Calculated properties

rhombohedral Ba6Gd2W3O18 (barium gadolinium tungsten oxide) (R-3) was studied in DFT-r2SCAN, where its ρ equals 7.52 g/cm3, its formation energy ΔEcp relative to the most competing phases equals -13 meV atom⁻¹ and its cohesive energy Ec equals 6.38 eV atom⁻¹.

hexagonal HfBr2 (hafnium(II) bromide) (P63/mmc) (temperature: 600, bands: hse06, carriers: holes, doping: 19) was studied in phonons at Γ and the response to a field (r2SCAN+rVV10), where its AMSET input static dielectric constant ε0 equals 9.4 and its effective phonon energy for polar optical scattering equals 25 meV.

orthorhombic AcRhO3 (actinium rhodium oxide) (Pnma) was studied in r2SCAN with the gap of HSE06, with independent particles, where its extinction coefficient k of the film at 193 nm equals 1.02 and its film RI at 193 nm equals 2.28.

hexagonal Ba5Tl3 intermetallic (P63/mcm) was studied in DFT-PBEsol, where its cell volume per atom equals 42.0 Å³/atom.

Within DFT-r2SCAN, Mg13GeO12 (R-3m) is found to have a ρ of 3.73 g/cm3, a formation energy ΔEcp relative to the most competing phases of 40 meV atom⁻¹, a cohesive energy Ec of 5.04 eV atom⁻¹ and a total density of states (TDOS) at EF of 0.02 per eV per atom.

tetragonal thallium indium selenide (carriers: both) was studied in HSE06 with spin-orbit coupling where it matters, averaged at 300 K, where its HSE06 mean hole effective mass mh* equals 0.44 m0.

hexagonal KNdF4 (potassium neodymium fluoride) (P-6) was studied in DFT-r2SCAN (remark: 4f moments left out), where its net magnetic moment μ equals 0.00 μB/atom.

trigonal BiAuS2 (bismuth gold sulfide) (P3m1) was studied in DFT-HSE06, where its computed direct gap Eg^dir equals 0.83 eV.